Compound & Method & Remark & Bond dissociation energy at 0 K [eV] \\
\hline
gas-phase dissociation La(NEtMe)2(OH) → La(NEtMe)(OH) + NEtMe & PBE0-D3(BJ)//ωB97X-D3(BJ) & not checked against measurements & 3.22 \\
gas-phase dissociation Hf(iPr)(NMe2)3 → Hf(iPr)(NMe2)2 + NMe2 & r2SCAN-D4//ωB97X-D3(BJ) & not checked against measurements & 3.98 \\